Pd$_{7}$Sn in #225 by r²SCAN -> states at the Fermi level 1.02 per eV per atom
Cs$_{2}$HfCl$_{4}$F$_{2}$ in #12 by r2SCAN+rVV10 -> energy above hull 36 meV/atom, cohesive energy 4.54 eV/atom, density 4.01 g/cm³, formation energy with spin-orbit coupling -2.838 eV/atom
Sr$_{2}$CaYS$_{4}$ in #10 by r²SCAN -> absorption of a small sphere in water (400 to 700 nm) 2.3 μm²/μm³, absorption of a small sphere in water (700 to 1350 nm) 30 μm²/μm³
CrB-type ZrAl in #63 by r²SCAN -> mean interband ε2 from 800 to 2500 nm 21
SrMnGaP in #129 by r2SCAN+rVV10 -> energy of formation -0.73 eV/atom
Ca$_{2}$Ni in #63 by r²SCAN -> nearest neighbours (Ni–Ni) 2.30 Å, nearest neighbours (Ca–Ni) 2.88 Å
K4HCl3 in Cmmm by r2SCAN+rVV10 -> calculated band gap 4.46 eV
Ru$_{2}$Zn$_{2}$P in #127 by r²SCAN -> mean interband ε2 from 800 to 2500 nm 17
Y$_{2}$TeO$_{6}$ in #150 by r²SCAN -> electrons per atom (filled shells, O 2p) 5.0, band centre from the valence band top (filled shells, O 2p) -1.89 eV
TaRh$_{2}$Cu in #123 by r²SCAN -> nearest neighbours (Rh–Cu) 2.66 Å, nearest neighbours (Ta–Rh) 2.66 Å
Sr$_{3}$Ir$_{2}$In$_{2}$ in #57 by r²SCAN -> electrons per atom (filled shells, Ir 5d) 8.5, band centre from the Fermi level (filled shells, Ir 5d) -1.78 eV, electrons per atom (filled shells, In 5s) 1.5, band centre from the Fermi level (filled shells, In 5s) -5.66 eV, electrons per atom (filled shells, In 5p) 2.5, band centre from the Fermi level (filled shells, In 5p) -2.06 eV
SrMg$_{3}$Ir in #221 by r²SCAN -> electrons per atom (filled shells, Ir 5d) 8.9, band centre from the Fermi level (filled shells, Ir 5d) -2.32 eV